First-principles data

* Ra2CaWO6 (space group Fm-3m), (110) surface: r2SCAN+U E$_{surf}$ 1.07 J m⁻²
* chalcopyrite MgSiN2 (space group I-42d), (211) surface: DFT (r2SCAN) (remark: may be polar) E$_{surf}$ 2.88 J m⁻²
* La$_{2}$Bi$_{2}$Ti$_{3}$O$_{12}$(111) slab (space group Aea2): DFT (r2SCAN) E$_{surf}$ 1.14 J m⁻²
* Sr$_{2}$HfTaO$_{6}$(110) slab (space group P2$_{1}$/c): r2SCAN+rVV10 E$_{surf}$ 1.37 J m⁻²
* GeO2 (space group C2/m), (001) surface: DFT (r2SCAN) E$_{surf}$ 1.06 J m⁻²
* Ti2Ta (space group I4/mmm), (105) surface: DFT-LDA E$_{surf}$ 2.09 J m⁻²
* Ca2Pb3O8 (space group C2/m), (10-1) surface: DFT (r2SCAN) E$_{surf}$ 0.60 J m⁻²
* Zn$_{2}$Ge$_{5}$N$_{8}$(010) slab (space group Cmc2$_{1}$): DFT (r2SCAN) E$_{surf}$ 1.25 J m⁻²